{"compound": "Zr4SiC3", "space_group": "P63/mmc, hexagonal", "method": "r2SCAN", "incompressibility [GPa]": 186}
{"compound": "AgInTeSe", "space_group": "Cc", "method": "strained cells' stresses (r2SCAN+rVV10)", "longitudinal elastic modulus (AMSET input) [GPa]": 66}
{"compound": "zinc-blende ZnO", "method": "Boltzmann equation in r2SCAN", "relative coherence contribution to the lattice thermal conductivity at 300 K (BTE, r2SCAN) [%]": 1.00, "max-to-min anisotropy ratio of the phonon thermal conductivity at 300 K from r²SCAN BTE calculations": 1.00, "r2SCAN BTE phonon thermal conductivity κph in the direction of poorest heat conduction at 300 K [W/mK]": 52.96, "average frequency-normalised phonon linewidth at 300 K (Boltzmann transport, r2SCAN) [%]": 0.70, "orientationally averaged κ_lat at 300 K from r2SCAN [W/mK]": 52.96, "lab value": "ZnO (P63mc): thermal conductivity 60 W/(m K) (ceramic, 298 K, 0.5% porosity)"}
{"compound": "Y4In4O11", "space_group": "P1, triclinic", "method": "r2SCAN+rVV10", "ΔHf [eV/atom]": -2.78}